Simulation summary

In substituting for Cd (site 2 of 2) in Be2Cd2Zn3S7 (space group Cm) (1 in 6) was studied in r²SCAN+rVV10, where its substitution energy equals 1.42 eV. Within DFT-PBEsol, Au substituting for Ag (site 2 of 5) in SrLaAg10 (space group Pmmm) (1 in 20) is found to have a substitution energy of -0.42 eV. Within r²SCAN+rVV10+SOC, a zinc atom occupying a gallium lattice site (next to 3 As and 1 Sb) in As2GaIn2Sb (space group P1) (1 of 6 replaced) (remark: doubtful: it includes the strain energy of another functional's geometry) is found to have a substitution energy of 0.42 eV. O substituting for N (site 1 of 3) in Ga3AlN3P (space group Pm) (1 in 12) was studied in OFR2 (remark: doubtful: it includes the strain energy of another functional's geometry), where its substitution energy equals -0.88 eV. A ruthenium atom occupying a titanium lattice site in alpha-AuTi (1 of 16 replaced) was studied in DFT (r2SCAN), where its substitution energy equals 1.10 eV. A cadmium atom occupying an indium lattice site in B2GaInNb4 (space group P-6m2) (1 of 4 replaced) was studied in DFT-PBEsol, where its substitution energy equals 0.71 eV. Within PET-OMAD-S+D3(BJ) (machine-learned potential), Se substituting for I in ZrIBr2 (space group Amm2) (1 in 8) is found to have a substitution energy of 0.25 eV. A tin atom occupying a copper lattice site in Al2CuO4 (space group I41/amd) (1 of 4 replaced) was studied in DFT (r2SCAN) (remark: doubtful: it includes the strain energy of another functional's geometry), where its substitution energy equals -1.89 eV.